Task: estimate the transition-state theory on rev-vdW-DF2//r2SCAN+rVV10 result for the reaction [C2H3O2]* + Mo(MeCp)(CO)2(NO) → [C2H3O2]Mo(MeCp)(CO)(NO)* + CO (Mo(MeCp)(CO)2(NO) = dicarbonyl(methylcyclopentadienyl)(nitrosyl)molybdenum) at a full inhibitor layer of acetic acid (bound by AcOH + NH2* → C2H3O2* + NH3; 4.3 per nm²) on a-Si₃N₄ with 4.3 NH₂/nm² and 4.3 NH/nm² (in-plane cell area 1.16 nm², pressure of the gas 10 Pa) (remark: not checked against measurements; an unconfirmed saddle; its edge-sharing tetrahedra may be unusually reactive; one patch of a glass that a learned potential made; the slab has a lower form; with estimated vibrations).
Answer: log10(net TOF / s⁻¹) at 150 °C, without competing reactions -16.3, log10(net TOF / s⁻¹) at 250 °C, without competing reactions -13.5 and log10(net TOF / s⁻¹) at 350 °C, without competing reactions -11.6

Q: What does transition-state theory on rev-vdW-DF2//r2SCAN+rVV10 give for the reaction [C2H6N]* + MoO2Cl2 → Cl* + [C2H6N]MoO2Cl at a full inhibitor layer of (dimethylamino)trimethylsilane (bound by SiMe3(NMe2) → SiC3H9* + C2H6N*; 0.8 per nm²) on bare amorphous HfO2 (1.19 nm² cell, gas at 10 Pa) (remark: not checked against measurements; from a constrained structure, not a true saddle; in the adsorbed product the ligand only bridges to the surface; one patch of a glass that a learned potential made; with estimated vibrations)?
A: The log10(net TOF / s⁻¹) at 250 °C, without competing reactions is -1.0, the log10(net TOF / s⁻¹) at 400 °C, without competing reactions is -0.8 and the log10(net TOF / s⁻¹) at 550 °C, without competing reactions is -0.6.

Task: estimate the transition-state theory on rev-vdW-DF2//r2SCAN+rVV10 result for the reaction Hf(NMe2)4 → Hf(NMe2)3* + NMe2* (Hf(NMe2)4 = tetrakis(dimethylamido)hafnium) at a full inhibitor layer of hexanethiol (bound by HexSH → C6H13S* + ½ H2; 5.7 per nm²), less one molecule per cell, on clean Ru(0001) (in-plane cell area 1.57 nm², pressure of the gas 10 Pa) (remark: not checked against measurements; a structure isn't fully relaxed; from a constrained structure, not a true saddle; the final products' energy is unknown; with estimated vibrations).
Answer: log10(net TOF / s⁻¹) at 150 °C, without competing reactions -80.9, log10(net TOF / s⁻¹) at 250 °C, without competing reactions -66.7 and log10(net TOF / s⁻¹) at 350 °C, without competing reactions -57.1

Q: What does transition-state theory on rev-vdW-DF2//r2SCAN+rVV10 give for the reaction O-H* + Ru(EtCp)2 → O-Ru(EtCp)* + EtCpH (Ru(EtCp)2 = bis(ethylcyclopentadienyl)ruthenium) at a full inhibitor layer of aniline (bound by aniline + OH* → C6H6N* + H2O; 2.7 per nm²), less one molecule per cell, on a-TiO₂ with an OH site density of 4.1 sites/nm² (in-plane cell area 1.46 nm², pressure of the gas 10 Pa) (remark: not checked against measurements; an unconfirmed saddle; one patch of a glass that a learned potential made; the separated products may be too high; with estimated vibrations)?
A: The log10(net TOF / s⁻¹) at 150 °C, without competing reactions is -10.6, the log10(net TOF / s⁻¹) at 250 °C, without competing reactions is -8.6 and the log10(net TOF / s⁻¹) at 350 °C, without competing reactions is -7.3.

Q: What does transition-state theory on optB88-vdW//r2SCAN+rVV10 give for the reaction Mo(PhEt)2 → C16H19Mo* + H* (by C-H scission, on the surface's metal atoms; Mo(PhEt)2 = bis(ethylbenzene)molybdenum) at a full inhibitor layer of trimethoxy(propyl)silane (bound by Si(nPr)(OMe)3 → SiC5H13O2* + CH3O*; 1.7 per nm²), less one molecule per cell, on clean TiN (100) facet (in-plane cell area 1.78 nm², pressure of the gas 10 Pa) (remark: not checked against measurements; an unconfirmed saddle; its electronic state is in doubt; with estimated vibrations)?
A: The log10(net TOF / s⁻¹) at 150 °C, without competing reactions is -2.4, the log10(net TOF / s⁻¹) at 250 °C, without competing reactions is -2.3 and the log10(net TOF / s⁻¹) at 350 °C, without competing reactions is -2.2.

Task: estimate the transition-state theory on rev-vdW-DF2//r2SCAN+rVV10 result for the reaction HfCp(OMe)3 → C8H13HfO3* + H* (by C-H scission; HfCp(OMe)3 = (cyclopentadienyl)trimethoxohafnium) on bare Cu(111) (0.88 nm² cell, gas at 10 Pa) (remark: this method missed its lab check on sticking probabilities; assumes that the H is carried off; crowded by its periodic images; with estimated vibrations).
Answer: log10(net TOF / s⁻¹) at 150 °C, without competing reactions -8.8, log10(net TOF / s⁻¹) at 250 °C, without competing reactions -7.9, log10(net TOF / s⁻¹) at 350 °C, without competing reactions -7.3 and log10(net TOF / s⁻¹) at 450 °C, without competing reactions -6.8

Task: estimate the transition-state theory on r2SCAN+rVV10 result for the reaction [CO2]H* + RuO4 → [CO2]ORuO2(OH)* at a full inhibitor layer of HCOOH (bound by HCOOH + OH* → CHO2* + H2O; 4.1 per nm²) on a-SiO₂ with an OH site density of 4.1 sites/nm² (in-plane cell area 1.45 nm², pressure of the gas 10 Pa) (remark: not checked against measurements; an unconfirmed saddle; one patch of a glass that a learned potential made; the slab has a lower form; with estimated vibrations).
Answer: log10(net TOF / s⁻¹) at 150 °C, without competing reactions -1.0, log10(net TOF / s⁻¹) at 250 °C, without competing reactions -0.9 and log10(net TOF / s⁻¹) at 350 °C, without competing reactions -0.8

Q: What does transition-state theory on ωB97M-V//r2SCAN+rVV10 give for the reaction O-H* + MoO2Cl2 → O-MoO2Cl* + HCl at a full inhibitor layer of iodoethane (bound by EtI + H* → C2H5* + HI; 4.5 per nm²) on a-Al₂O₃ with an OH site density of 7.2 sites/nm² (in-plane cell area 1.11 nm², pressure of the gas 10 Pa) (remark: not checked against measurements; a higher saddle may lie on the way; an unconfirmed saddle; one patch of a glass that a learned potential made; the separated products may be too high; the slab has a lower form; with estimated vibrations)?
A: The log10(net TOF / s⁻¹) at 250 °C, without competing reactions is 3.9, the log10(net TOF / s⁻¹) at 400 °C, without competing reactions is 3.0 and the log10(net TOF / s⁻¹) at 550 °C, without competing reactions is 2.3.

Q: What does transition-state theory on rev-vdW-DF2//r2SCAN+rVV10 give for the reaction MoO2Cl2 → MoO2Cl* + Cl* at a full inhibitor layer of aniline (bound by aniline → C6H6N* + ½ H2; 2.0 per nm²) on clean W(110) (in-plane cell area 1.48 nm², pressure of the gas 10 Pa) (remark: not checked against measurements; an unconfirmed saddle; the product can fall back, so it assumes a further step that takes 1 s; with estimated vibrations)?
A: The log10(net TOF / s⁻¹) at 250 °C, without competing reactions is 4.1, the log10(net TOF / s⁻¹) at 400 °C, without competing reactions is 3.5 and the log10(net TOF / s⁻¹) at 550 °C, without competing reactions is 2.9.

Q: What does transition-state theory on HSE06-D3(BJ)//r2SCAN+rVV10 give for the reaction O-H* + HfCl4 → O-HfCl3* + HCl at a full inhibitor layer of butylphosphonic acid (bound by BuPO3H2 + OH* → PC4H10O3* + H2O; 4.5 per nm²), less one molecule per cell, on hydroxylated monoclinic ZrO₂(1̄11) with 4.5 bridging OH nm⁻² (in-plane cell area 1.33 nm², pressure of the gas 10 Pa) (remark: not checked against measurements; from a constrained structure, not a true saddle; other bonds change too; the reference layer relaxed to a lower form; the separated products may be too high; the true top may be higher; with estimated vibrations)?
A: The log10(net TOF / s⁻¹) at 150 °C, without competing reactions is -1.6, the log10(net TOF / s⁻¹) at 250 °C, without competing reactions is -1.4 and the log10(net TOF / s⁻¹) at 350 °C, without competing reactions is -1.2.

Task: estimate the transition-state theory on r2SCAN+rVV10 result for the reaction [C4H9O3P]H* + Hf(NMe2)4 → [C4H9O3P]Hf(NMe2)3* + HNMe2 (Hf(NMe2)4 = tetrakis(dimethylamido)hafnium) at a full inhibitor layer of butylphosphonic acid (bound by BuPO3H2 → PC4H10O3* + H*; 3.8 per nm²), less one molecule per cell, on clean C54-TiSi₂(001) surface (in-plane cell area 1.57 nm², pressure of the gas 10 Pa) (remark: not checked against measurements; a chelated product may be lower; from a constrained structure, not a true saddle; the slab has a lower form; the true top may be higher; with estimated vibrations).
Answer: log10(net TOF / s⁻¹) at 150 °C, without competing reactions -1.0, log10(net TOF / s⁻¹) at 250 °C, without competing reactions -2.2 and log10(net TOF / s⁻¹) at 350 °C, without competing reactions -3.0

Q: What does transition-state theory on r2SCAN+rVV10 give for the reaction N-H* + SiMe3(NMe2) → N-SiMe3* + HNMe2 (SiMe3(NMe2) = (dimethylamino)trimethylsilane) on AlN(0001) slab in which three of every four top aluminum atoms carry NH₂ and the fourth carries NH₃ (in-plane cell area 1.00 nm², pressure of the gas 10 Pa) (remark: this method missed its lab check on sticking probabilities; a lower path may exist; the polar slab has an unscreened field)?
A: The log10(net TOF / s⁻¹) at 150 °C, without competing reactions is -29.3, the log10(net TOF / s⁻¹) at 250 °C, without competing reactions is -24.3, the log10(net TOF / s⁻¹) at 350 °C, without competing reactions is -20.9 and the log10(net TOF / s⁻¹) at 450 °C, without competing reactions is -18.5.

Task: estimate the transition-state theory on r2SCAN+rVV10 result for the reaction MoCl5 → MoCl4* + Cl* at a full inhibitor layer of methanethiol (bound by MeSH → CH3S* + ½ H2; 7.8 per nm²), less one molecule per cell, on clean Mo(110) (in-plane cell area 1.54 nm², pressure of the gas 10 Pa) (remark: not checked against measurements; each molecule is taken to wait as the bound ion; from a constrained structure, not a true saddle; the adsorbed precursor is ionized, so this holds only at about one per cell; the inhibitors move aside, over an unknown barrier; the product can fall back, so it assumes a further step that takes 1 s; with estimated vibrations).
Answer: log10(net TOF / s⁻¹) at 250 °C, without competing reactions -8.2, log10(net TOF / s⁻¹) at 400 °C, without competing reactions -6.6 and log10(net TOF / s⁻¹) at 550 °C, without competing reactions -5.6

Task: estimate the transition-state theory on optB88-vdW//r2SCAN+rVV10 result for the reaction [C6H6N]* + MoCl5 → Cl* + [C6H6N]MoCl4 at a full inhibitor layer of aniline (bound by aniline + OH* → C6H6N* + H2O; 4.2 per nm²) on model native oxide of Cu: Cu₂O(100), bridging OH coverage 5.6 per nm² (in-plane cell area 1.43 nm², pressure of the gas 10 Pa) (remark: not checked against measurements; a surface atom is drawn up, over an unknown barrier; from a constrained structure, not a true saddle; in the adsorbed product the ligand only bridges to the surface; its electronic state is in doubt; other bonds change too; the adsorbed precursor is ionized, so this holds only at about one per cell; with estimated vibrations).
Answer: log10(net TOF / s⁻¹) at 250 °C, without competing reactions -13.5, log10(net TOF / s⁻¹) at 400 °C, without competing reactions -10.5 and log10(net TOF / s⁻¹) at 550 °C, without competing reactions -8.5